one O atom on free-standing monolayer h-BN with a 21.8° tilt boundary of pentagons and heptagons, with B-B bonds (the relaxed defect's two sides differ, and one is called the upper, at the transition state for passing through) was studied in r2SCAN+rVV10 (remark: bonds of the sheet break open; the gap may be that of the cell's other boundary), where its calculated Eg at Γ (96-atom periodic sheet) equals 3.52 eV. The band of the antisymmetric C-H stretch of CH3 bonded to N (the 3rd highest in wavenumber of 3 such; one mode per cell) at the reacting site after the step SiMe3(NMe2) → SiMe3* + NMe2* on bare β-Si3N4(0001) (1.5 nm² cell) was studied in DFT-PBEsol (remark: not checked against measurements; the product may have lower forms; rough, from few k-points), where its total in-plane IR intensity per cell (both components added) equals 100 km/mol. Within rev-vdW-DF2, IrCl adsorbed on Ir(111) precovered with 3.9 N per nm² (1.03 nm² cell) is found to have a nearest-neighbour distance from adsorbate Ir to surface Ir of 2.50 Å and an Ir–Cl bond length in the adsorbate of 2.21 Å. Within ωB97X-D3(BJ), an intermediate of the gas-phase protolysis Ru(CH2CHCH2)2(cod) + HI → Ru(CH2CHCH2)(cod)I + CH3CHCH2 (singlet, whose only reacting bonds are the old Ru-C and the new H-C; cod: 1,5-cyclooctadiene) is found to have a distance between the H and C atoms that become bonded in the reaction of 1.18 Å and a Mayer bond order of the H–C bond formed in the reaction of 0.69.